With DFT (r2SCAN), we obtain for a single absorbed water molecule (intact H₂O or 2 OH) in bulk amorphous In-Ga oxide, In:Ga = 2:1 (at a site beside a void where it rests at charge 0 as two hydroxyls, with O bonded to Ga at 2.05 Å, In at 2.15 Å, In at 2.35 Å, and O bonded to Ga at 2.10 Å, In at 2.13 Å, In at 2.23 Å, Fermi level at the conduction band minimum, against water vapour) (remark: a learned potential made the glass; not checked against measurements, and a related check on crystals missed; without dispersion; one site in one model) an E^f (q = 0) of -0.82 eV. With hybrid DFT (HSE06), we obtain for N on O's site near the interface of amorphous Al2O3 on amorphous In3GaZn2O8 (0.1 Å into the amorphous In3GaZn2O8 from interface 1, at a site bonded to 1 Al + 1 Ga + 1 In) (remark: one site in one model; includes a wider rearrangement of the stack; not converged with the cell's size; an unsure charge correction; its depth differs with its charge; this method missed its lab check) an effective correlation energy U for defect charge q = +4 of 0.80 eV, an effective correlation energy U for defect charge q = +3 of 0.69 eV and an effective correlation energy U for defect charge q = +2 of -0.15 eV. With rev-vdW-DF2, we obtain for solid Hg(S2CNMe2)2 (molecular crystal, space group C2/c, 2 formula units per primitive cell) (remark: this method missed its lab check on differences between like compounds; melting and decomposition are ignored; this method overstates metal-organics' vapor pressures, on average over tenfold; the molecule's bonding changes as it leaves the crystal; a very soft mode may overstate the entropy and pressure; this functional's sublimation energies depend on the pseudopotentials) a vapour pressure at 25 °C expressed as log₁₀(p/Pa) of -8.9, a vapour pressure at 175 °C expressed as log₁₀(p/Pa) of 0.3, a vapour pressure at 225 °C expressed as log₁₀(p/Pa) of 2.1, a vapour pressure at 275 °C expressed as log₁₀(p/Pa) of 3.5 and a sublimation point at 1 Torr of 500 K. Calculations on on Ir(100), the step Ir(cyclo-CCHCHCHCH)(CH₂CHCHCH₂)(a) → Ir(CH₂CHCHCH₂)(a) + cyclo-CCHCHCHCH(a) with optB88-vdW//rev-vdW-DF2 (remark: the same calculation in rev-vdW-DF2 missed its lab check; an adsorbate's ring lies on the surface, and has nearly left its metal) yield an activation energy from the adsorbed reactant of 0.72 eV. Calculations on inward diffusion of Cl at the Si-terminated C54-TiSi2(111) surface (axes a < b < c, 1.5 Cl atoms/nm², from its most stable site on the surface to that 2.15 to 4.3 Å deep) with RPBE + harmonic transition-state theory on rescaled rev-vdW-DF2 geometries and vibrations (remark: not checked against measurements; the clean surface is partly reconstructed; the saddle leads to a state with a displaced host atom) yield a log10 of the rate coefficient in 1/s at 200 °C of -42.7, a log10 of the rate coefficient in 1/s at 300 °C of -33.2 and a log10 of the rate coefficient in 1/s at 400 °C of -26.4. With HISS, we obtain for the Lu–Lu complex (Lu_Hf–Lu_Hf) in monoclinic HfO₂ (net spin 1 μB at charge -1 and 0 μB at charge -2, in a metastable form at charge -2) (remark: one charge is never the lowest (negative U); the pair isn't bound at some charges; the host also self-traps holes; such values missed their lab check) a classical (Franck-Condon) emission energy for radiative hole capture at charge -2 of 0.18 eV and a vertical optical ionization energy, hole to the valence band, initial charge state -1 of 2.93 eV. With r2SCAN + one-dimensional multiphonon theory with HSE06 coupling, we obtain for an Au dopant on a Ga site in beta-Ga₂O₃ (on the Ga site with 6 O neighbours at a mean 2.00 Å, net spin 0 μB at charge +2 and 1 μB at charge +1) (remark: the host also self-traps holes; the repulsion is overstated; such values missed their lab check badly, and real capture can be far faster) a hole trapping cross-section at room temperature, direct multiphonon mechanism, trap charge +1 before capture of 9e-21 cm². Calculations on a knocked-on sulfur atom in MoS₂ (2H polytype, bonded to 3 Mo, 150-atom cell at 0 K, at r2SCAN+rVV10's lattice, kicked along [0.8 -1 0.2 -0.14], 60° from pointing at a bonded neighbour, on a line that passes 1.4 Å from the S atom 2.8 Å ahead, one trajectory after a recoil of 13.1 eV) with r2SCAN molecular dynamics yield a primary knock-on atom (PKA) kinetic energy Ek at a simulation time of 3.82 fs of 12.47 eV, a primary knock-on atom (PKA) kinetic energy Ek at a simulation time of 5.12 fs of 12.03 eV, a primary knock-on atom (PKA) kinetic energy Ek at a simulation time of 7.79 fs of 10.93 eV, a primary knock-on atom (PKA) kinetic energy Ek at a simulation time of 12.08 fs of 9.04 eV, a primary knock-on atom (PKA) kinetic energy Ek at a simulation time of 18.51 fs of 6.94 eV and a primary knock-on atom (PKA) kinetic energy Ek at a simulation time of 27.61 fs of 5.60 eV.